Simulation summary

[rev-vdW-DF2] tetragonal TiBi (P4/nmm, #129), sheet, number of layers: 1: D(E) averaged from about 0.2 eV below to about 0.2 eV above EF = 0.814 states/eV per atom
[HSE06] tetragonal MnFe2PtNi2 (P4mm, #99), (1 1 0) face, film 5.6 angstroms in thickness (remark: not the ground state; doubtful: the cells may be in different spin or electronic states, so their differences needn't come from the stated change): D(E) averaged from about 0.2 eV below to about 0.2 eV above EF = 0.199 states/eV per atom, spin polarization near EF = 14.49 %, max. atomic spin moment ms = 4.371 μB
[HISS] Hf3RhCo2Al3, (10-10) film, about 12 Å thick (on the ordered crystal's own axes), with Zr for the outermost Hf: D(E) averaged from about 0.2 eV below to about 0.2 eV above EF = 0.574 states/eV per atom
[HISS] tetragonal ordered Hf0.5Ti1.5Mn (P4/mmm, #123), (1 1 0) face, film 8.5 angstroms in thickness: D(E) averaged from about 0.2 eV below to about 0.2 eV above EF = 0.631 states/eV per atom
[r²SCAN+rVV10] C40 niobium disilicide (P6222, #180), (0001) face, film 6.6 angstroms in thickness: D(E) averaged from about 0.2 eV below to about 0.2 eV above EF = 0.820 states/eV per atom
[LDA] monoclinic TiTa2Ge3Si3 (C2, #5): D(E) averaged from about 0.2 eV below to about 0.2 eV above EF = 0.256 states/eV per atom
[HSE06] Zr3RhCo2Ga3, (10-10) film, ~12 Å thick, indexed on the ordered crystal's axes, outermost Co replaced by Ni: D(E) averaged from about 0.2 eV below to about 0.2 eV above EF = 0.525 states/eV per atom
[HSE06] tetragonal CrAg8 (I4/mmm, #139), (0 0 1) face, film 8.1 angstroms in thickness (remark: doubtful): D(E) averaged from about 0.2 eV below to about 0.2 eV above EF = 0.257 states/eV per atom, spin polarization near EF = 5.39 %
[MS0] tetragonal BaPtPdIn2 (P4/nmm, #129), (1 0 0) face, film 7.1 angstroms in thickness (remark: doubtful: the cells may differ in a second way, such as a distortion that only some of them made, so their differences needn't come from the stated change): D(E) averaged from about 0.2 eV below to about 0.2 eV above EF = 0.424 states/eV per atom
[LDA] Ba3Mg2 (P4/mmm), (101) surface, 12.6 Å film: D(E) averaged from about 0.2 eV below to about 0.2 eV above EF = 0.960 states/eV per atom
[GGA-PBEsol] Y3PSe2, (10-10) film, about 14 Å thick ({211} on the underlying cubic axes): D(E) averaged from about 0.2 eV below to about 0.2 eV above EF = 0.449 states/eV per atom
[HSE06] tetragonal Ir3CuAl4 (P4/mmm, #123): D(E) averaged from about 0.2 eV below to about 0.2 eV above EF = 0.169 states/eV per atom
[r²SCAN] tetragonal Sr4AuGa (P4/mmm, #123), (1 1 0) face, film 5.4 angstroms in thickness: D(E) averaged from about 0.2 eV below to about 0.2 eV above EF = 0.770 states/eV per atom
[HSEsol] L21 Zr2TiAl: D(E) averaged from about 0.2 eV below to about 0.2 eV above EF = 0.565 states/eV per atom, spin polarization near EF = -43.83 %, max. atomic spin moment ms = 1.846 μB
[r²SCAN+rVV10] tetragonal CoSn4 (P4/nbm, #125): D(E) averaged from about 0.2 eV below to about 0.2 eV above EF = 0.395 states/eV per atom
[mTASK] rhombohedral PdAl4Si (R-3m, #166): D(E) averaged from about 0.2 eV below to about 0.2 eV above EF = 0.260 states/eV per atom